Crystal	Symmetry	System	Functional	Remark	Electron affinity [eV]
Sm3InS6(110) surface	#58	top layer InS2 (out of In2S2), then S, from the bulk band edges	r2SCAN	4f levels left out	5.02
KSrPO4(210) surface	#62	top layer O, then O, from the bulk band edges	r2SCAN	-	0.29
MgMnGa2O6	R3	(11-20) surface, ending in O over O and O, from the bulk band edges	HSE06	-	4.13
AuGeP(100) surface	#5	top layer P, then Ge, from the bulk band edges	HSE06	-	4.57
C7H12Li2O11S(1-10) surface	#2	top layer O, then H, from the bulk band edges	HSE06	-	2.72
HfSnO4(110) surface	#65	top layer O, then Sn, from the bulk band edges	r2SCAN	-	5.36
bridgmanite (MgSiO3)	-	(010) face, top layer MgO, then O, from the bulk band edges	r2SCAN	-	-1.17
Mg2RuO4	P4122	(110) surface, ending in half a plane of Mg over Mg2Ru2O6, from the bulk band edges	r2SCAN	-	3.84
CaGe(PO4)2(001) surface	#12	top layer half a layer of Ca, then O, from the bulk band edges	HSE06	-	-0.22
La3RhO6(14-50) surface	#148	top layer LaO2, then LaRhO2, from the bulk band edges	HSE06	-	1.23
Na2Zn(OH)4	P21/c	(010) surface, ending in H over Na, H (out of OH2), O, OH (out of OH2) and OH, from the bulk band edges	HSE06	-	0.50
Ge3Sb4O12(100) surface	#220	top layer half a layer of Ge, then 2 O, from the bulk band edges	r2SCAN	-	2.65